Computed values

With r2SCAN + T-matrix and Boltzmann transport, we obtain for C on O's site in alpha-Ga2O3 (R-3c) (charge -1, 1 unpaired electron, no free-carrier scattering, 1e20 defects/cm³, averaged over directions) (remark: this method missed its lab check on dopants that give free carriers; the defect's scattering is probably a little low; leaves out scattering by the defect's spin or reorientation; the change in the bonds probably reaches beyond the atoms calculated) a LTC at 300 K with a 20 nm boundary MFP of 5.69 W/m·K, a LTC at 300 K with a 100 nm boundary MFP of 8.76 W/m·K and a LTC at 300 K with a 1000 nm boundary MFP of 12.9 W/m·K.
Calculations on an O atom (bonded to 3 Ga; 2.91 Å from the defect) at an O vacancy (charge +2; the missing O was bonded to 2 Ga and 1 Zn; nearest metals Zn at 1.7 Å, Ga at 2.2 Å, Ga at 2.6 Å, Ga at 3.1 Å and Zn at 3.1 Å) in gallium zinc oxide (amorphous, 2 Ga per 1 Zn) with HSE06 on r2SCAN geometries (remark: such values missed their lab check; a learned potential made the glass; includes a lasting rearrangement of the glass; the sign means little, as η is near 1) yield a ¹⁷O quadrupole coupling constant (C_Q) of 5.64 MHz.
Calculations on the reaction 1/2 F2(g) → F(surface) on Cu(100) slab, initially bare, with F surface coverage of 7.9 atoms per square nanometre (1.01 nm² surface cell) with rev-vdW-DF2//r2SCAN+rVV10 (remark: r2SCAN+rVV10 missed its lab check) yield an average reaction energy from zero to this coverage of -2.90 eV and an average reaction energy from 3.9 per nm² to this coverage of -2.85 eV.
With DD-PBE0 on HSE06 geometries, we obtain for Hf on Al's site next to a vacancy of N in wurtzite AlN (P63mc) (charge 0, spin 1, about Cs symmetry, nucleus: Al with 4 N at 1.89 to 1.93 Å, 4.82 Å from the atom with the most spin) (remark: the isotropic part lacks core polarization) an isotropic component of the aluminum-27 hyperfine interaction of 6.21 MHz and an axial part b of the aluminum-27 hyperfine interaction (A∥ = A_iso + 2b) of 0.61 MHz.
With r2SCAN ΔSCF on r2SCAN+rVV10 geometries, we obtain for a C atom (bonded to O and 2 C; one of 2 alike) of intact adsorbed hexafluoroacetylacetone (enol) on amorphous Al2O3 with 7.2 F per nm² (coverage 0.90 per nm²) (remark: not checked against measurements; one small patch, and a learned potential made the glass; the surface is metastable, as it has a lower form; less sure, as electrons probably drifted into a level that the hole pulls down) a core-level C 1s binding-energy shift (relative to C bonded to O and 2 C in gaseous Hhfac, a mean over 2 such atoms) of 0.11 eV and a final-state (screening) part of the C 1s shift (relative to C bonded to O and 2 C in gaseous Hhfac, a mean over 2 such atoms) of -1.16 eV.
Calculations on a Zn atom (bonded to 1 H at 1.84 Å and 4 O at 2.01 to 2.18 Å; bonded to the added H; 0.2 Å into the amorphous InGaZn4O7 from the interface) at an O vacancy with added 2 H (charge +2; 1.4 Å into the amorphous InGaZn4O7 from the interface) in a stack of bilayer of a-HfO2 on top of a-InGaZn4O7 with HSE06 hybrid DFT (remark: one small model of the interface; includes a wider rearrangement of the stack; atoms move off their sites) yield a q_IAO(Zn) in the ground state of 1.53 e.
Calculations on the aqueous cleavage of the Si-O bond of Si(OH)2-O in the ring Si(OH)2O(SiH2O)4 (a cluster model of SiO2) by OH⁻ with N(CH3)4⁺ (3 further explicit waters, etchant at 1 mol/L, its parts already together, associative path) with LC-ωPBE-D3(BJ)/SMD//B3LYP-D4 (remark: this method missed its lab check) yield a free energy of activation ΔG_act (25 °C, max. rise from reactants or any prior minimum) of 70.6 kJ mol⁻¹ and a log10 k (Eyring, per bond, k in s⁻¹, 25 °C, 1 M preassociated etchant) of 0.4.
Calculations on La/Sb co-substituted rutile TiO2 (1 La and 1 Sb per 16 f.u., each replacing one Ti) (lowest-energy config. found, stress = 0, SG P1, ideal rutile axes, a ≤ b) with DFT-LDA (remark: the same calculation in PBEsol on the r2SCAN+rVV10 structure missed its lab check; the rutile cell is partly reconstructed; the rutile cell can't hold a distortion that may lower it) yield an ion-clamped dielectric constant in the a direction of 6.79, a bb component of the electronic dielectric tensor of 6.82 and an ε^∞_cc of 7.86.
Calculations on interstitial O near the interface of amorphous ZrO2 on amorphous Al2O3 (1.5 Å into the amorphous Al2O3 from interface 1, bonded to 1 Al + 3 Zr at charge +2, bonded to 3 Al + 1 Zr at charge -2) with HSE06 hybrid DFT (remark: one site in one model; the defect moves or rebonds away from this site; its depth differs with its charge) yield a net spin polarization N↑ − N↓ in charge state +1 of 1 μ_B, a shortest interatomic distance from the O atom to a bonded neighbour, Al, charge state +1 of 1.866 Å, an IAO atomic charge of O for the defect in charge state +1 of -0.82 e and a Hirshfeld spin population of the most spin-polarized atom, O, charge state +1 of 0.72 μ_B.
With r2SCAN on HSE06 geometries, we obtain for F on O's site next to Si on Hf's site in HfZrO4 (Pc) (polar orthorhombic phase, Hf and Zr in alternate (001) planes, charge 0, spin 1/2, on the O site with 2 Hf and 1 Zr at a mean 2.11 Å, about C1 symmetry, nucleus: O with 1 Hf at 2.09 Å and 2 Zr at 2.09 to 2.17 Å, 2.53 Å from the atom with the most spin) (remark: this charge is never the stable one; in a test radical the isotropic part was over 25% off the all-electron value) a ¹⁷O isotropic hyperfine coupling constant of -35.7 MHz and an electron–nuclear dipolar coupling constant T for ¹⁷O (A∥ = A_iso + 2T) of -4.27 MHz.
With binary-encounter-Bethe (BEB) theory on G0W0 levels//ωB97X-D3(BJ), we obtain for gaseous AlMe(NCO) (name: (isocyanato)(methyl)aluminium) (remark: not checked against measurements) a position of the maximum in the electron ionisation cross-section of 74 eV.
Calculations on the etch step (*Ge)(*GeH)2Ge(CH3) + H2O(g) → (*Ge)(*GeH)Ge(CH3)(OH) + *GeH2 (H2O breaking the Ge-Ge chain bond) on Ge(110), with one H on each top Ge atom (1.36 nm² cell) with r2SCAN+rVV10 (remark: its k-points omit Γ, so the gap may be too wide) yield an E_HOMO − E_vac of the slab before reaction of -4.87 eV and a pre-reaction lowest unoccupied energy level of the slab with respect to vacuum of -2.74 eV.
With rev-vdW-DF2, we obtain for the bond-breaking step that turns adsorbed CHCHN into adsorbed C2H2 plus nitrogen adatom on Co/Si-terminated CoSi2(110) a C-N bond length in the transition state (breaking bond) of 2.08 Å, a ν_imag of the transition state (magnitude, slab frozen) of 206 cm⁻¹, a net QTAIM charge on the adsorbate in the transition state of -2.78 e and a ZPE correction to the forward barrier of -0.06 eV.
With r2SCAN+rVV10//rev-vdW-DF2, we obtain for Al(N(CH3)2)2(CH3O) adsorbed on Al-terminated D023-ZrAl3(110) (remark: the same calculation in rev-vdW-DF2 missed its lab check on binding energies) a free energy of adsorption with harmonic vibrational contributions at 200 °C and 10 Pa of -1.93 eV, a free energy of adsorption with harmonic vibrational contributions at 300 °C and 10 Pa of -1.58 eV and a free energy of adsorption with harmonic vibrational contributions at 400 °C and 10 Pa of -1.23 eV.
With binary-encounter-Bethe (BEB) theory on Hartree-Fock orbitals with an ωB97M-V threshold, we obtain for gaseous MoCl5(NiPr2) (name: pentachloro(diisopropylamido)molybdenum) (remark: not checked against measurements; its ionization threshold is unsure; spin-contaminated) a total ionization cross section at an incident electron energy of 10 eV of 0.0947 Å², a total ionization cross section at an incident electron energy of 12 eV of 0.381 Å², a total ionization cross section at an incident electron energy of 15 eV of 3.18 Å², a total ionization cross section at an incident electron energy of 20 eV of 11.1 Å², a total ionization cross section at an incident electron energy of 30 eV of 22.9 Å² and a total ionization cross section at an incident electron energy of 50 eV of 33.0 Å².
Calculations on the transition state of the gas-phase ligand exchange Ti(N(CH3)2)4 + SiH2Cl2 → TiH(N(CH3)2)3 + SiHCl2N(CH3)2 (singlet path, step 2 of 2) with ωB97X-D3(BJ) yield an imag. freq. (abs. value) of 37 cm⁻¹ and a sum of Hirshfeld charges on the atoms of the first reactant of 0.07 e.
With harmonic transition-state theory on optB88-vdW//rev-vdW-DF2, we obtain for the reaction Mo(CH2CHCH2)Cp(CO)2* + O* → Mo(cyclo[CCHCHCHCH])(CH2CHCH2)(CO)2* + OH* on Mo(111) (remark: the same calculation in rev-vdW-DF2 missed its lab check on barriers) a log10 of the site-normalized forward rate constant in s⁻¹ at unit coverages, 200 °C of 6.2, a log10 of the site-normalized forward rate constant in s⁻¹ at unit coverages, 300 °C of 7.4, a log10 of the site-normalized forward rate constant in s⁻¹ at unit coverages, 400 °C of 8.2 and a log10 of the reverse rate constant in s⁻¹ at 300 °C, per site at unit coverages of 10.5.
With r2SCAN+rVV10//rev-vdW-DF2, we obtain for the reaction Pt(CH3)(Cp)* → Pt(Cp)* + CH3* on Pt(111) (remark: this method puts whole depositions too far uphill; an adsorbate's ring lies on the surface, and has nearly left its metal) a ΔE_rxn (species adsorbed separately) of 0.13 eV.
Calculations on SiCl3F on the mixed silicon/titanium-terminated Ti5Si3 (0001) surface with optB88-vdW//rev-vdW-DF2 (remark: the same calculation in rev-vdW-DF2 missed its lab check; the program warned about an electronic state) yield an adsorption energy E_ads (negative = bound) of -2.37 eV and an E_f (vs. HF(g), SiH4(g), HCl(g), H2(g)) of -6.13 eV.
Calculations on a Zn atom (bonded to 4 O; 3.65 Å from the defect) at interstitial H (charge +1; as a hydroxyl; nearest metals Ga at 2.4 Å, Zn at 2.5 Å, Zn at 2.6 Å, Zn at 2.8 Å and Ga at 2.9 Å) in gallium zinc oxide (amorphous, 1 Ga per 2 Zn) with r2SCAN meta-GGA (remark: such values missed their lab check; a learned potential made the glass; includes a lasting rearrangement of the glass) yield a zinc-67 quadrupolar coupling C_Q of -21.9 MHz and a η (EFG) of 0.41.
Calculations on the complex formed by a substitutional Te atom and a substitutional Au atom in diamond cubic Si (lowest-energy configuration for each charge state) with HSE06 hybrid DFT (remark: the spin is unsure) yield a defect level E(+1/0) − Ev, hydrostatic strain with ΔV/V₀ = -1.5% of 0.483 eV, a defect level E(+1/0) − Ev, hydrostatic strain with ΔV/V₀ = +1.5% of 0.477 eV, an ε(+1/0) − E_VBM at -2% (001) biaxial strain, lowest-energy orientation of 0.493 eV, an ε(+1/0) − E_VBM at +2% (001) biaxial strain, lowest-energy orientation of 0.407 eV and a CTL (+1/0) from the valence band edge at +1% strain, [110] uniaxial loading, most favourable orientation of 0.471 eV.
With r2SCAN-D4//ωB97X-D3(BJ), we obtain for gaseous PdF(acac)⁺ (doublet, cation of: (acetylacetonato)fluoropalladium) a relative electronic energy of the quartet state (doublet = 0) of 0.57 eV.
With HSE06 on r2SCAN geometries, we obtain for a Ga atom (bonded to 5 O; 3.05 Å from the defect) at interstitial H (charge -1; as a hydroxyl; nearest metals Zn at 2.3 Å, In at 2.5 Å, Zn at 2.5 Å, In at 2.7 Å and In at 3.0 Å) in amorphous indium gallium zinc oxide with an atomic ratio of In:Ga:Zn = 3:1:1 (remark: such values missed their lab check; a learned potential made the glass; metals trap two of the electrons, and in HSE06 such forms are almost never as stable as charge +1) a ⁷¹Ga NMR quadrupolar coupling parameter C_Q of -29.9 MHz.
Calculations on gaseous Sc(OAc)3 (name: tris(acetato)scandium) with binary-encounter-Bethe (BEB) theory on G0W0 levels//ωB97X-D3(BJ) (remark: not checked against measurements) yield a total ionization cross section at an incident electron energy of 100 eV of 26.2 Å², a total ionization cross section at an incident electron energy of 200 eV of 22.1 Å², a total ionization cross section at an incident electron energy of 500 eV of 13.6 Å² and a total ionization cross section at an incident electron energy of 1000 eV of 8.40 Å².
With r2SCAN+rVV10, we obtain for the etch step CHF3(g) → CF2 (on 1 C and 1 Si) + F (on 1 Si) + H (on 1 C) (CHF3 breaking its C-F bond) on adsorbate-free 4H-SiC(11-20) (1.07 nm² surface cell) (remark: not checked against measurements) a ΔE_ads before reaction (negative if bound) of -0.46 eV and a product energy with respect to the separated reactants of -3.22 eV.
With HSE06 hybrid DFT, we obtain for an In atom (bonded to 4 O at 2.05 to 2.14 Å and 1 Cl at 2.55 Å; bonded to the added Cl; 1.4 Å into the amorphous InGaZnO4 from the interface) at an O vacancy with added Cl (charge +1; 0.4 Å into the amorphous SiO2 from the interface) in a stack of atomistic model 2 of the all-amorphous SiO2-on-InGaZnO4 stack (remark: one small model of the interface; includes a wider rearrangement of the stack) a q_IAO(In) in the ground state of 1.20 e.
With r2SCAN molecular dynamics, we obtain for a recoiling O atom in InGaZnO4 (layered, Ga/Zn-ordered structure, axes b < a < c, bonded to 2 Ga and 2 Zn, 182-atom cell at 0 K, kicked about 3° off the line of one of its bonds, away from that neighbour, 62° from pointing at a bonded neighbour, 102° from the c axis, on a line that passes 1.0 Å from the O atom 4.2 Å ahead) (remark: this method missed its lab check in oxides; may be off, as a trajectory didn't conserve energy well; may depend on the k-points and the cell's size; from the kinematics of one head-on collision with a free atom) a kinematic threshold energy Eth of incident Xe ions for any lasting lattice damage of 38.7 eV and an E_min of electrons to transfer Ed (any surviving defect) of 99.7 keV.
With optB88-vdW//rev-vdW-DF2, we obtain for a SiH3CH3 adsorbate on Si-terminated Mo3Si(110) bearing 7.4 Br atoms nm⁻² (surface cell area 1.35 nm²) (remark: the same calculation in rev-vdW-DF2 missed its lab check on clean surfaces) an adsorption energy E_ads (negative = bound) of -0.31 eV.
With ωB97M-V//r2SCAN+rVV10, we obtain for the etch step *Hf + *OH + HCl(g) → *Hf-Cl + H2O(g) (HCl turning OH into H2O) on amorphous HfO2 surface with an OH density of 6.7 nm⁻² (1.19 nm² surface cell) (remark: not checked against measurements; a barrierless path may exist; a higher saddle may lie on the way; a lower path may exist; one patch of a glass that a learned potential made; the saddle covers only a later part of the step) a reaction barrier with respect to the path's starting point of 0.00 eV and a transition-state energy vs. reactants at infinite separation of -0.40 eV.
Calculations on antisite mixing between the sublattices of MoSi2 (I4/mmm, No. 139) (order parameter η = 0.90 (η = 1 ordered, η = 0 random), parallel initial spins, ions fixed at their sites, isotropic average over directions) with LDA + Kubo-Greenwood on PBEsol geometries (remark: not checked against measurements; the true value may be far higher, owing to localization; the host has few or slow carriers, so it may be off severalfold; relaxed without spin) yield a spin-up residual resistivity (spin parallel to the initial moments) of 840 uOhm cm and a ρ0↓ (↓ = spin antiparallel to the starting moments) of 840 uOhm cm.
Calculations on the reaction of [Rh(H2O)6]³⁺ with NH2OH in water to yield [Rh(NH2OH)(H2O)5]³⁺ and H2O (ligand, in any protonation state: hydroxylamine) with ωB97M-V/SMD//B3LYP-D4 with no outer waters (remark: this method missed its lab check; the method's mean absolute error on like measurements is 9.3 log units) yield a log stability constant (log₁₀ K) at 25 °C of 11.9 and a standard Gibbs free energy change for the reaction at 25 °C of -68.2 kJ mol⁻¹.
With HSE06 on r2SCAN geometries, we obtain for an O atom (bonded to 3 In; 3.94 Å from the defect) at interstitial H (charge +1; as a hydroxyl; nearest metals Ga at 2.5 Å, In at 2.6 Å, In at 2.9 Å, In at 3.0 Å and In at 3.1 Å) in amorphous In-Ga oxide (In:Ga = 3:1) (remark: such values missed their lab check; a learned potential made the glass) a ¹⁷O quadrupole coupling constant (C_Q) of 5.08 MHz.